{"formula": "low-density a-InGaZnO₄ (ρ = 5.24 g/cm³)", "case": "O atom (bonded to 1 In, 1 Ga and 2 Zn at 1.90 to 2.15 Å), quenched structure 3, no defects", "xc": "r²SCAN with semicore states", "remark": "such values missed their lab check; a learned potential made the glass", "¹⁷O quadrupole coupling constant (C_Q) [MHz]": 1.54}